| formula | symmetry | system | method | remark | result |
|---|---|---|---|---|---|
| ferroelectric LN | R3c | Mn incorporated on the Li sublattice | DFT-r2SCAN | this charge state isn't settled | QTAIM charge of the Mn atom with the defect in the +6 charge state 2.14 e; QTAIM charge of the Mn atom with the defect in the +5 charge state 2.10 e; QTAIM charge of the Mn atom with the defect in the +4 charge state 2.07 e; QTAIM charge of the Mn atom with the defect in the +3 charge state 2.02 e; QTAIM charge of the Mn atom with the defect in the +2 charge state 1.84 e; QTAIM charge of the Mn atom with the defect in the +1 charge state 1.57 e |
| fluorinated m-ZrO2(-111) with 18.0 F/nm² | - | reaction Zr* + F* + HNMe2(g) → Zr(NMe2)* + HF(g) at a top Zr atom (originally bonded to 6 F; already out on the surface, 6.4 Å from its lattice site), restructured surface, 1.33 nm² supercell | rev-vdW-DF2//r²SCAN+rVV10 | not checked against measurements; includes a rearrangement of the surface; the surface has many rebuilt forms, and lower ones may exist; the surface is metastable, as it has a lower form | energy change on ligand uptake 0.82 eV |
| gas-phase dissociative ionization e⁻ + IrCp(NCMe) → Ir(NCMe) + Cp⁺ + 2 e⁻ | - | NCMe: acetonitrile | r²SCAN-D4//ωB97X-D3(BJ) | not checked against measurements | thermochemical onset at 0 K 12.91 eV |
| N2 adsorbed on Cl-terminated Si(111), with one Cl on each top Si atom | - | molecular adsorbate, areal density 0.87 nm⁻² | r²SCAN+rVV10 | - | surface distortion energy 0.00 eV; molecular deformation energy on adsorption 0.00 eV; interaction energy between the distorted adsorbate and distorted surface -0.08 eV; nonlocal vdW term of the adsorption energy -0.06 eV; ΔE_ZPE on adsorption 0.01 eV; highest harmonic vibrational frequency of the adsorbate 2426 cm^-1 |
| non-crystalline In-Zn oxide of metal composition In:Zn = 1:1 | - | O atom (bonded to 1 In and 3 Zn; 3.52 Å from the defect) at interstitial H (charge -1; as a hydroxyl; nearest metals Zn at 2.5 Å, Zn at 2.7 Å, In at 2.8 Å, In at 2.8 Å and In at 3.0 Å) | DFT-r2SCAN | not checked against measurements; a learned potential made the glass; it may ionize in a larger cell; metals trap two of the electrons, and in HSE06 such forms are almost never as stable as charge +1; without the cell's charged background, about 0.2 eV higher per unit of positive charge; with the core hole its sign may differ | initial-state O 1s core-level binding energy shift relative to the O average in the defect-free film -0.25 eV; initial-state O 1s core-level binding energy shift relative to the same atom in the defect-free structure -0.53 eV |
| tungsten | Im-3m | ordered Se-for-W substitution (1 per 16 W sites), uncharged W15Se ordered cell, symmetry Pm-3m | DFT-PBEsol | - | average lattice constant a (per host unit cell) 3.153 Å |
| amorphous Ga2O3 | - | O atom (bonded to 3 Ga; 3.87 Å from the defect) at interstitial H (charge -1; as a hydroxyl; nearest metals Ga at 2.4 Å, Ga at 2.4 Å, Ga at 2.6 Å, Ga at 2.6 Å and Ga at 2.6 Å) | LAK on r²SCAN geometries | such values missed their lab check; a learned potential made the glass; metals trap two of the electrons; includes a lasting rearrangement of the glass | nuclear quadrupole coupling constant C_Q of ¹⁷O 5.78 MHz |
| first transition state in the aqueous cleavage of the Si-O bond of Si((CH2)3NH2)(OH)2-OSiH3 (a cluster model of a low-k film or a silane's monolayer) by H3PO4 | - | 3 further explicit waters, etchant at 1 mol/L, associative path; at this point: Si-O forms | ωB97M-V/SMD//B3LYP-D4 | - | Wiberg index of the scissile Si–O bond to the leaving group 0.61; central Si atomic charge (IAO) 1.77 e; IAO-derived partial atomic charge on the O being displaced -1.03 e; Wiberg bond order of the Si–O bond being formed 0.30 |
| pristine am-Al2O3 surface | - | surface Al atom (bonded to 5 O; 3.0 Å below the adsorbate-free surface's top heavy atom) beside reacted InMe3 (split into C2H6In (on O) and CH3 (on Al)), at a coverage of 0.90/nm² | r²SCAN ΔSCF on r²SCAN+rVV10 geometries | its lab check passed, but had no case like this; one small patch, and a learned potential made the glass; other products may be lower | Al 2p3/2 relative binding energy (substrate line set to zero) 0.02 eV; initial-state Al 2p3/2 chemical shift referenced to the substrate signal 0.01 eV; core-hole screening contribution to the Al 2p3/2 BE shift relative to the substrate signal 0.01 eV |
| O vacancy in amorphous In–Ga–Zn–O with a cation ratio In:Ga:Zn of 1:1:2 | - | realization no. 4 of the 162-atom cell | HSE06 (relaxed in HSE06) | a learned potential made the glass; not checked against measurements; corrected for the glass's own relaxation | long-range Em from the lowest-energy site in the +2 charge state 1.23 eV |
| α-cristobalite SiO2(101) at a hydroxyl coverage of 4.9 nm⁻² (one OH per silanol Si) | - | reaction O-InMe(dmp)* + NH3 → O-In(NH2)(dmp)* + CH4 (co-reactant's ligand exchange; following O-H* + InMe2(dmp) → O-InMe(dmp)* + CH4; the grafted In is bonded to one O of the surface; dmp = 3-dimethylaminopropyl), periodic cell with a 1.63 nm² cross section | transition-state theory on RPBE//r²SCAN+rVV10 | r2SCAN+rVV10 missed its lab check on barriers; a higher saddle may lie on the way | log_10 r for barrier crossing from the gas phase (r in s⁻¹ per unoccupied site, p = 1 Torr, T = 100 °C) -11.2; log_10 r for barrier crossing from the gas phase (r in s⁻¹ per unoccupied site, p = 1 Torr, T = 200 °C) -8.5; log_10 r for barrier crossing from the gas phase (r in s⁻¹ per unoccupied site, p = 1 Torr, T = 300 °C) -6.6; log_10 r for barrier crossing from the gas phase (r in s⁻¹ per unoccupied site, p = 1 Torr, T = 400 °C) -5.3; log10 of the first-order rate constant in s⁻¹ for barrier crossing from the adsorbed state at 100 °C -4.2; log10 of the first-order rate constant in s⁻¹ for barrier crossing from the adsorbed state at 200 °C -0.8 |
| water-solvated [WO(C4H4O6)(OH)(H2O)] complex | - | distorted square pyramidal, doublet, ligand bound by 1 alcohol O and 1 carboxyl O, protonated at alcohol O and carboxyl O; ligand, in any protonation state: L-tartrate | ωB97M-V/SMD//B3LYP-D4 with no outer waters | - | Wiberg bond order between tungsten and the ligand's alcohol oxygen 0.76; Wiberg bond order between tungsten and the coordinated carboxyl oxygen 0.53; Wiberg bond index (WBI) of the W–oxo bond 1.79; Wiberg bond order of the W–hydroxide bond 0.79; Wiberg bond index (WBI) of the W–water bond 0.39 |
| cubic scandia | - | defect pair of Al incorporated on the Sc sublattice and a vacant O site, charge-state-specific ground-state geometry | DFT-HSE06 | the supercell may bias an open shell's anisotropy; not checked against measurements | Fermi level above EV at which the stable charge state changes between +1 and 0, for a hydrostatic volume change of -1.5% 4.388 eV; Fermi level above EV at which the stable charge state changes between +1 and 0, for a hydrostatic volume change of +1.5% 4.406 eV; Ev-referenced +1/0 charge-state transition energy at -2% biaxial strain in the (001) plane, most favourable orientation 4.327 eV; Ev-referenced +1/0 charge-state transition energy at +2% biaxial strain in the (001) plane, most favourable orientation 4.342 eV; thermodynamic transition level (+1/0) relative to the valence band maximum, uniaxial stress along [110] giving -1% strain, energetically preferred orientation 4.391 eV; thermodynamic transition level (+1/0) relative to the valence band maximum, uniaxial stress along [110] giving +1% strain, energetically preferred orientation 4.388 eV |
| amorphous Ga-Zn oxide (Ga:Zn = 1:1) | - | H atom (neighbours Zn at 1.69 Å (which has 3 O), Ga at 1.70 Å (3 O); nearest O at 2.59 and 2.82 Å) at an O vacancy holding one H (charge 0; as H on metal; the missing O was bonded to 2 Ga and 2 Zn; nearest metals Zn at 1.8 Å, Ga at 2.1 Å, Zn at 2.6 Å, Ga at 2.8 Å and Zn at 3.1 Å) | LAK on r²SCAN geometries | not checked against measurements; a learned potential made the glass; it may ionize in a larger cell; this form is never the stable one in HSE06 | isotropic part of the ¹H hyperfine tensor 9.8 MHz; smallest-magnitude principal value of the ¹H hyperfine tensor 9.1 MHz; ¹H A-tensor principal value (middle by absolute value) 9.3 MHz; strongest principal hyperfine coupling to the hydrogen-1 nucleus 10.9 MHz |
| RuCp2 adsorbed on bare amorphous HfO2 | - | molecular adsorbate, areal density 0.84 nm⁻² | r²SCAN+rVV10 | one small patch, and a learned potential made the glass | surface distortion energy 0.21 eV; molecular deformation energy on adsorption 0.05 eV; interaction energy between the distorted adsorbate and distorted surface -1.44 eV; nonlocal vdW term of the adsorption energy -0.48 eV |
| MoSi2 deposited by thermal ALD (MoCl4 pulse, then SiH4 pulse, then H2 pulse) on Mo/Si-terminated tetragonal MoSi2(110) | - | doses: 10 Pa for 2 s then 100 Pa for 10 s then 100 Pa for 10 s, with 5 s purges | a mean-field microkinetic model on optB88-vdW//rev-vdW-DF2 (worse than guessing on published processes) | this model missed its lab check; self-limited growth | net number of Mo atoms deposited per unit area per cycle at 200 °C 1.5 atoms/nm²; net number of Si atoms deposited per unit area per cycle at 200 °C 3.0 atoms/nm² |
| non-crystalline Ga-Zn oxide of metal composition Ga:Zn = 2:1 | - | O atom (bonded to 2 Ga and 1 Zn; 3.55 Å from the defect) at interstitial H (charge -1; as a hydroxyl; nearest metals Zn at 2.3 Å, Ga at 2.4 Å, Ga at 2.5 Å, Ga at 2.7 Å and Ga at 2.8 Å) | DFT-r2SCAN | not checked against measurements; a learned potential made the glass; metals trap two of the electrons; includes a lasting rearrangement of the glass; without the cell's charged background, about 0.2 eV higher per unit of positive charge; with the core hole its sign may differ | initial-state O 1s core-level binding energy shift relative to the O average in the defect-free film 0.10 eV; initial-state O 1s core-level binding energy shift relative to the same atom in the defect-free structure 0.15 eV |
| Sn_Zn defect near the interface between amorphous Al2O3 and the amorphous InGaZn4O7 beneath it | - | 7.0 Å into the amorphous InGaZn4O7 from interface 2, at a site bonded to 4 O, Fermi level at the VBM of amorphous InGaZn4O7, against grey Sn and hcp Zn | HISS | one site in one model; a hybrid's energy for a metal is a doubtful reference; not checked against measurements | defect formation energy in charge state +2 -5.14 eV |
| unpassivated (110) face of rutile-structured GeO2 | - | ordered monolayer of the amine C6H7N (R-NH2 → RNH2*, R = phenyl), grafting density 3.74 molecules/nm², 2 per simulation cell | BEEF-vdW on rev-vdW-DF2 geometries | not checked against measurements; sensitive to the slab's thickness; not every molecule is bonded to the surface | reaction energy per molecule relative to the uncoated surface and gas-phase molecules (negative = favorable) -1.12 eV |
| a-In–Ga–Zn–O with cation ratio In:Ga:Zn = 1:4:1 | - | H atom (neighbours Ga at 1.52 Å (which has 3 O), In at 2.10 Å (4 O); nearest O at 2.52 and 2.52 Å) at an O vacancy holding one H (charge -1; as H on metal; the missing O was bonded to 1 In and 2 Ga; nearest metals In at 1.7 Å, Ga at 1.9 Å, Ga at 1.9 Å, Ga at 3.2 Å and Ga at 3.6 Å) | HSE06 on r²SCAN geometries | such values missed their lab check, which had only other elements; a learned potential made the glass; metals trap two of the electrons, and in HSE06 such forms are almost never as stable as charge +1 | quadrupolar coupling C_Q(²H) 0.098 MHz; EFG asymmetry parameter η 0.13 |
| three-step thermal ALD of Ir on the Ir(100) surface with sequential Ir(CH2CHCH2)(CO)3, O3 and H2 exposures | - | doses: 10 Pa for 2 s then 100 Pa for 10 s then 100 Pa for 10 s, with 5 s purges | a mean-field microkinetic model on rev-vdW-DF2 (worse than guessing on published processes) | this model missed its lab check; the precursor already loosens a ligand as it lands; the model has no sink for the precursor's carbon, so any that stays limits growth; self-limited growth, with solid C favoured | net number of Ir atoms deposited per unit area per cycle at 100 °C 0.89 atoms/nm² |
| interstitial O near the interface of Al2O3 on cation-terminated In0.5Ga0.5As(001) | - | 9.0 Å into the In0.5Ga0.5As from interface 2, the lower cation-terminated (001) face of In0.5Ga0.5As against Al2O3, bonded to 1 As + 1 Ga at charge 0, bonded to 2 Ga + 2 In at charge -2 | DFT-HSE06 | one site in one model; one charge is only metastable; its depth differs with its charge; this method missed its lab check | trap energy ET − EV for the 0/-2 transition, with respect to the In0.5Ga0.5As valence band 1.11 eV; (0/-2) charge transition level below the CBM of In0.5Ga0.5As -0.59 eV; 0/-2 CTL referenced to the VBM of amorphous Al2O3 2.98 eV; (0/-2) charge transition level below the CBM of amorphous Al2O3 2.45 eV |
| zinc telluride | - | defect pair of Al incorporated on the Zn sublattice and N incorporated on the Te sublattice, charge 0, C3v symmetry, atom: the defect's N, with 1 Al and 3 Zn as neighbours | DFT-r2SCAN | further local modes may be missing | largest eigenvalue of the on-site force-constant matrix (all other atoms held fixed) 17.0 eV/Å²; second-largest eigenvalue of the single-atom Hessian (all other atoms frozen) 9.62 eV/Å²; minimum principal value of the onsite force-constant tensor Φii (all other atoms clamped) 9.60 eV/Å² |
| ordered Ga0.75Al0.25P | P-43m | Ti incorporated on the Al sublattice, ordered structure, atoms exchanged with the bulk elements | rev-vdW-DF2 with HSE06 band edges | not checked against measurements | formation energy with the Fermi level at midgap 1.20 eV; defect charge state q (EF at midgap) 0.00 e |